With MACE-MPA-0 (machine-learned potential), we obtain for rhombohedral YBi3C6N12 (R3) a B_0 of 81 GPa.